Calculations on a Ga atom (bonded to 4 O; 3.81 Å from the defect) at an O vacancy holding one H (charge -1; as H on metal; the missing O was bonded to 2 Ga and 2 Zn; nearest metals Ga at 1.8 Å, Zn at 2.5 Å, Ga at 2.9 Å, In at 3.3 Å and Zn at 3.5 Å) in a-InGaZnO4 at a low density of 5.24 g/cm³ with HSE06 on r2SCAN geometries (remark: such values missed their lab check; a learned potential made the glass; it may ionize in a larger cell; metals trap two of the electrons, and in HSE06 such forms are almost never as stable as charge +1; includes a lasting rearrangement of the glass) yield a ⁷¹Ga quadrupole coupling constant (C_Q) of 17.6 MHz.